Calculated properties

## Ti-Ir compound Ti3Ir in Immm, no. 71, neutral missing Ir atom (V(Ir)), titanium-rich, 36 atoms/cell
DFT-r2SCAN results
formation energy E_f: 1.37 eV

## Rh-Pd-Ag compound RhPd12Ag3 in P4/mmm, no. 123
DFT-PBEsol results
near-Fermi-level density of states (DOS, window half-width ≈ 0.4 eV): 1.252 states/eV per atom
degree of spin polarisation around EF: -3.26 %
max. atomic spin moment ms: 0.502 Bohr magnetons

## antiperovskite Ti3AlC, Zr at the Ti position (Zr(Ti)), 1/24 substitution
DFT-PBEsol results
ΔE_sub: 0.43 eV

## MgIn3Ga2O8 (magnesium indium gallium oxide) in Imm2, no. 44
DFT-r2SCAN results
formation energy per atom: -1.98 eV per atom

## Rh4Zn3Sb (rhodium zinc antimonide) in I4/mmm, no. 139, neutral missing Zn atom (V(Zn)) (next to 8 Rh, 1 Sb and 5 Zn), supercell of 32 atoms
DFT-PBEsol results
near-Fermi-level density of states (DOS, window half-width ≈ 0.4 eV): 0.310 states/eV per atom

## YCu3P2 (yttrium copper phosphide) in P-3m1, no. 164, (11-20) face, 5.9-Å-thick slab
DFT-HSE06 results
remark: doubtful
computed band gap: 0.26 eV

## Hf3TiS4Se4 in Cm
rev-vdW-DF2 results
remark: doubtful: it includes the strain energy of another functional's geometry
formation energy per atom: -1.46 eV per atom

## Y2Fe3Si (yttrium iron silicide) in P6_3/mmc, no. 194, (10-10) face, 13.2-Å-thick slab
DFT-HSE06 results
magnetization M: 1.15 μ_B/atom

## Cu2HfS3 (copper hafnium sulfide) in P2_1/m, no. 11
DFT-r2SCAN results
mean atomic volume: 19.0 Å^3/atom

## Yb2NbAsO8 in I-4m2, no. 119
DFT-PBEsol results
polycrystalline longitudinal elastic wave velocity vl: 5.723 km s⁻¹
shear sound speed (polycrystalline): 2.833 km s⁻¹
ΘD (elastic): 401.0 K

## SrZn2F6 in P-31m, (11-20) surface, 5.3 Å film
optB88-vdW results
remark: doubtful: it includes the strain energy of another functional's geometry
surface energy σ: 0.61 J m⁻²

## PdCu4Sb in F-43m, Pt substituting for Cu, 1 in 16
DFT-r2SCAN results
ΔE_sub: -0.21 eV